| crystal | symmetry | case | functional | G_H [GPa] | modulus of elasticity (Hill average) [GPa] | single-crystal elastic constant C11 [GPa] | single-crystal elastic constant C12 [GPa] | single-crystal elastic constant C13 [GPa] | single-crystal elastic constant C33 [GPa] |
|---|---|---|---|---|---|---|---|---|---|
| TaMoW6 intermetallic | R-3m | superlattice period 1 + 1 | PET-OMAD-S (machine-learned potential) | 108.9 | 288.7 | 421.1 | 204.1 | 201.2 | 426.0 |